Ga6N2As3Sb (P3m1) was studied in PET-MAD-S 1.6 (machine-learned potential), where its elastic constant C44 equals 35.86 GPa, its Poisson's ratio (Hill average) equals 0.309, its longitudinal speed of sound in a polycrystal equals 4.686 km/s, its transverse speed of sound in a polycrystal equals 2.464 km/s and its elastic Debye temperature equals 303.9 K.